Simulation summary

HfO2 (Pca21), F on O's site next to La on Hf's site, charge -1, spin 1/2, on the O site with 3 Hf at a mean 2.10 Å, about C1 symmetry, nucleus: Hf with 7 O at 2.06 to 2.22 Å, 3.36 Å from the atom with the most spin
functional: r2SCAN on HSE06 geometries
remark: this charge is never the stable one; the electron may be partly the host's own
net spin on the atom (in its Voronoi cell): 0.020 electrons